{"formula": "FrAs4O6Br", "sg": "P6/mmm", "xc": "r2SCAN+rVV10 shifted to the HSE06 gap", "refractive index extrapolated to infinite wavelength": 1.94, "electronic dielectric constant": 3.76, "589 nm refractive index": 1.99, "birefringence Δn at long wavelengths": 0.132, "birefringence Δn at 589 nm": 0.151, "Abbe number (νd)": 25}
{"formula": "Fr2RbNiF6", "sg": "I4/mmm", "xc": "r2SCAN+U shifted to the HSE06 gap", "refractive index extrapolated to infinite wavelength": 1.59, "electronic dielectric constant": 2.51, "589 nm refractive index": 1.60, "birefringence Δn at long wavelengths": 0.059, "birefringence Δn at 589 nm": 0.068, "Abbe number (νd)": 44}
{"formula": "Ga2InNaCl8", "sg": "P-3, #147", "xc": "r2SCAN+rVV10 shifted to the HSE06 gap", "refractive index extrapolated to infinite wavelength": 1.79, "electronic dielectric constant": 3.20, "589 nm refractive index": 1.83, "birefringence Δn at long wavelengths": 0.012, "birefringence Δn at 589 nm": 0.014, "Abbe number (νd)": 30}
{"formula": "AuRbH2", "sg": "I4/mcm, #140", "xc": "r2SCAN shifted to the HSE06 gap", "refractive index extrapolated to infinite wavelength": 2.05, "electronic dielectric constant": 4.18, "589 nm refractive index": 2.16, "birefringence Δn at long wavelengths": 0.005, "birefringence Δn at 589 nm": 0.052, "photon energy at which the direct absorption coefficient reaches 1 μm⁻¹ [eV]": 3.34}